Q: What does r2SCAN give for Si3B10C (Cm, monoclinic)?
A: The net moment is 0.00 μB per atom.

Task: estimate the r2SCAN+rVV10 result for YTaF8 (P21/c, monoclinic).
Answer: net moment 0.00 μB per atom

Task: estimate the HSE06 result for lanthanum pyrosilicate (Pnma, orthorhombic).
Answer: net moment 0.00 μB per atom

Q: What does r2SCAN give for LiTiFeGa (F-43m, cubic)?
A: The net moment is 0.33 μB per atom.

Task: estimate the r2SCANh result for Mn2BO4 (Pnma, orthorhombic).
Answer: net moment 0.00 μB per atom

Q: What does r2SCAN+U give for YTi7O12 (C2/c, monoclinic) (remark: the magnetic order is undecided)?
A: The net moment is 0.35 μB per atom.

Task: estimate the HSE06 result for MgCo2O3 (Cmc21, orthorhombic).
Answer: net moment 0.00 μB per atom

Q: What does r2SCAN give for SrMo2O6 (Pnma, orthorhombic)?
A: The net moment is 0.00 μB per atom.

Task: estimate the r2SCAN+U result for CuCoB2O5 (P-1).
Answer: net moment 0.00 μB per atom

Q: What does r2SCAN give for ZnGaAsPo (P3m1)?
A: The net moment is 0.00 μB per atom.

Q: What does r2SCAN+U give for Li7TaMo4Tc3O24 (R3)?
A: The net moment is 0.00 μB per atom.

Q: What does r2SCAN give for CdSc2S4 (Imma, orthorhombic)?
A: The net moment is 0.00 μB per atom.

Q: What does r2SCAN+rVV10 give for Rh2Al2Bi (C2/m, monoclinic)?
A: The net moment is 0.00 μB per atom.

Task: estimate the PBEsol result for Ba2Fe3IrAs4 (C222).
Answer: net moment 0.00 μB per atom

Task: estimate the r2SCAN result for ZrRe4B5 (Cmcm, orthorhombic).
Answer: net moment 0.00 μB per atom

Q: What does r2SCAN give for VCoSi (Pnma, orthorhombic)?
A: The net moment is 0.00 μB per atom.

Q: What does r2SCAN+U give for Er8Mn3Mo5O28 (C2, monoclinic) (remark: 4f moments left out; the magnetic order is undecided)?
A: The net moment is 0.00 μB per atom.

Task: estimate the r2SCAN+rVV10 result for RuIrSe4 (P-3m1, trigonal).
Answer: net moment 0.00 μB per atom

Task: estimate the r2SCAN+U result for Cu5V2O9 (P-6m2, hexagonal) (remark: the magnetic order is undecided).
Answer: net moment 0.00 μB per atom

Task: estimate the r2SCAN result for Zn2Au2O3 (P-1, triclinic).
Answer: net moment 0.00 μB per atom

Q: What does r2SCAN give for TcSi3 (C2/c, monoclinic)?
A: The net moment is 0.00 μB per atom.

Task: estimate the r2SCAN result for SrRh2Ge4 (Pm, monoclinic).
Answer: net moment 0.00 μB per atom

Q: What does r2SCAN give for CaLaMgTaO6 (Pc, monoclinic)?
A: The net moment is 0.00 μB per atom.

Q: What does r2SCAN give for Li3NbTe4 (P-43m, cubic)?
A: The net moment is 0.00 μB per atom.

Q: What does r2SCAN+U give for ordered Zr0.5Ti0.5O2 (C2, monoclinic)?
A: The net moment is 0.00 μB per atom.

Q: What does r2SCAN give for Ca3TiRh4Sn12 (P42/mcm, tetragonal) (remark: the magnetic order is undecided)?
A: The net moment is 0.00 μB per atom.

Q: What does r2SCAN+rVV10 give for SiSe3 (P-1)?
A: The net moment is 0.00 μB per atom.

Task: estimate the r2SCAN result for Ti4Mn (I4/m, tetragonal).
Answer: net moment 0.00 μB per atom

Q: What does r2SCAN give for Zn2WO5 (C2221, orthorhombic)?
A: The net moment is 0.00 μB per atom.

Task: estimate the r2SCAN+rVV10 result for HfC2O5 (P-1, triclinic).
Answer: net moment 0.00 μB per atom

Task: estimate the r2SCAN result for MgFe4Al2Si (P4/mmm, tetragonal).
Answer: net moment 0.00 μB per atom

Task: estimate the r2SCAN result for In2N (P-3m1, trigonal) (remark: the magnetic order is undecided).
Answer: net moment 0.00 μB per atom